Calculated properties

Task: estimate the HSE06 (relaxed in HSE06) result for the fluorine-on-oxygen substitutional defect in amorphous indium-gallium-zinc oxide (In:Ga:Zn molar ratio of 1:3:2) (remark: a learned potential made the glass; not checked against measurements; the sites that gave a value needn't be typical).
Answer: standard deviation across sites of the reaction energy ΔE for V_O (q = 0) + ½F$_{2}$ → filled vacancy (q = +1) at E$_{F}$ = E$_{CBM}$ 0.35 eV

Task: estimate the HISS result for the chlorine-on-oxygen substitutional defect in amorphous indium-gallium-zinc oxide (In:Ga:Zn molar ratio of 4:2:3) (remark: a learned potential made the glass; not checked against measurements).
Answer: standard deviation across sites of the reaction energy ΔE for V_O (q = 0) + ½Cl$_{2}$ → filled vacancy (q = +1) at E$_{F}$ = E$_{CBM}$ 0.23 eV and standard deviation across sites of the reaction energy ΔE for V_O (q = +2) + ½Cl$_{2}$ → filled vacancy (q = +1) at E$_{F}$ = E$_{CBM}$ 0.58 eV